Computed values

According to DD-PBE0 on HSE06 geometries, Fe on Ga's site next to Mg on Ga's site in beta-Ga2O3 (C2/m) (charge 0, spin 2, on the Ga site with 6 O at a mean 2.00 Å and the Ga site with 6 O at a mean 2.00 Å, about C1 symmetry, nucleus: Ga with 6 O at 1.92 to 2.11 Å, 3.06 Å from the atom with the most spin) (remark: the isotropic part lacks core polarization) has an isotropic ⁶⁹Ga hyperfine coupling a of 9.02 MHz and an axial ⁶⁹Ga hyperfine coupling b (A∥ = a + 2b) of 0.89 MHz. According to r2SCAN+rVV10, layered hexagonal GaN co-doped with 2.08 cat% Li and 4.17 cat% Ti, held flat (stress-free, one quasi-random Ga45Ti2LiN48 cell) has an effective coordination number of Ga of 3.6, a mean bond length of Ga of 1.940 Å, an effective coordination number of Ti of 3.9, a mean bond length of Ti of 1.950 Å, an effective coordination number of Li of 3.3 and a mean bond length of Li of 1.999 Å. According to binary-encounter-Bethe (BEB) theory on G0W0 levels//ωB97X-D3(BJ), gaseous GeCl2(NEtMe) (name: dichloro(ethylmethylamido)germanium) (remark: not checked against measurements) has an electron-impact ionization rate coefficient (Maxwellian electrons, kT = 2 eV) of 5.7e-16 m³/s, an electron-impact ionization rate coefficient (Maxwellian electrons, kT = 3 eV) of 4.6e-15 m³/s, an electron-impact ionization rate coefficient (Maxwellian electrons, kT = 5 eV) of 3e-14 m³/s and an electron-impact ionization rate coefficient (Maxwellian electrons, kT = 10 eV) of 1.5e-13 m³/s. According to DFT (r2SCAN), N-doped ZnTe (F-43m, 6.25% of Te sites substituted, 1.1×10²¹ cm⁻³) (periodic array of neutral dopants, at the undoped r2SCAN+rVV10 lattice, no spin-orbit coupling) (remark: not checked against measurements) has a shift of the valence band edge on doping (aligned at the host's cores) of -0.030 eV, a spectral weight kept by the valence band edge of 89 %, a share of the valence band edge on N of 2.7 %, a shift of the conduction band edge on doping (aligned at the host's cores) of -0.593 eV, a spectral weight kept by the conduction band edge of 74 % and a share of the conduction band edge on N of 6.2 %. According to RPBE ΔSCF on r2SCAN+rVV10 geometries, a surface Ru atom (bonded to H and 9 Ru; 1.2 Å below the adsorbate-free surface's top heavy atom; one of 2 alike) beside intact adsorbed Hf(NEtMe)4 on Ru(0001) with one hcp-bound O atom per four top-layer Ru atoms (2×2 periodicity) (coverage 0.57 per nm²) (remark: its lab check passed, but had no case like this) has a core-level Ru 3d5/2 binding energy (from the Fermi level, calibrated to one measured line) of 279.57 eV and a core-level Ru 3d5/2 binding-energy shift (relative to the substrate's own line) of -0.43 eV. At the DFT (LDA) level, polar orthorhombic (Pca21) HfO2 with In on 6.25% of the cation sites and compensating vacancies on 1.56% of the O sites ((001) film at 0% biaxial strain, one quasi-random Hf30In2O63 cell, uniform polarization reversal with the polar and spacer layers swapping roles) (remark: the same calculation in r2SCAN+rVV10 missed its lab check; real films switch at far lower fields) shows an intrinsic coercive field from the path's steepest slope (forward) of 15.0 MV/cm and an intrinsic coercive field from the path's steepest slope (backward) of 14.2 MV/cm. According to r2SCAN+rVV10, a bilayer of BiTeCl (Te-Bi-Cl from the bottom) in AbC AbC stacking (sites lettered from the bottom, anions in capitals) (remark: not checked against measurements) has an electrostatic potential step (vacuum above minus below) of -1933.0 mV and an electron transfer from the lower layer to the upper of -1.27 ×10¹² cm⁻². According to DFT (r2SCAN), Bi solute atom in the [001]-tilt Σ5 (210) symmetric grain boundary of bcc Mo (one solute atom per 0.89 nm²) (remark: this method missed its lab check) has a segregation energy from a substitutional site in bulk Mo (negative if bound) (most stable site) of -1.48 eV. According to hybrid DFT (HSE06), Cl on C's site in 4H-SiC (P63mc) (4H polytype, hexagonal (h) C site, charge -1) (remark: from a small supercell, whose images affect the defect strongly) has a distance from Cl to Si (the 2 nearest Si) of 2.18 Å, a stretching force constant between Cl and Si (the 2 nearest Si) of 5.2 eV/Å², a distance from Cl to Si (the 3rd nearest Si) of 2.57 Å, a stretching force constant between Cl and Si (the 3rd nearest Si) of 1.1 eV/Å², a distance from Cl to Si (the 4th nearest Si) of 2.64 Å and a stretching force constant between Cl and Si (the 4th nearest Si) of 1.4 eV/Å². At the r2SCAN ΔSCF on r2SCAN+rVV10 geometries level, an O atom (in C4H13HfN2O; bonded to H and Hf; accepting an H bond from O) of the adsorbed product of the step O-Hf(NMe2)3* + H2O → O-Hf(NMe2)2(OH)* + HNMe2 (earlier: Hf(NMe2)4 binds at O-H and loses NMe2 as HNMe2) on (0001)-oriented hexagonal La₂O₃ with a hydroxylated surface carrying 10.0 OH sites per nm² (coverage 0.83 per nm²) (remark: not checked against measurements; one of several forms of this termination; the surface is metastable, as it has a lower form; the product may have lower forms; a little less sure, as it converged slowly) shows a core-level O 1s binding-energy shift (relative to O bonded to 2 H in gaseous H2O) of -5.52 eV and a final-state (screening) part of the O 1s shift (relative to O bonded to 2 H in gaseous H2O) of -2.94 eV. At the r2SCAN on r2SCAN+rVV10 geometries level, the reaction Sn-O + NH3 → Sn-NH2 + H-O of one molecule with one Sn-O bond in ZnSnO₃ (amorphous) (at one 2.04 Å bond picked as typical, with the attacked Sn bonded to 6 O, and the leaving O to 2 Sn and 1 Zn at angles of 127° and 128° to the bond) (remark: barely checked against measurements; a learned potential made the glass; other bonds change too; probably about 0.2 eV too low, to judge by coupled cluster on molecules; the search is unsure in glasses with a metal; includes a lasting rearrangement of the glass; a higher saddle may lie on the way) shows a transition-state energy (relative to the free gas and the empty glass) of 2.68 eV. At the rev-vdW-DF2 with HSE06 band edges level, a Ge-on-Al substitution (Ge_Al) in ordered Ga₀.₈₇₅Al₀.₁₂₅As (F4̄3m, cubic) (an ordered alloy, with the pure elements as reservoirs) (remark: not checked against measurements) shows a formation energy with Fermi level in mid gap of 1.29 eV and a most stable charge with Fermi level in mid gap of 1 e.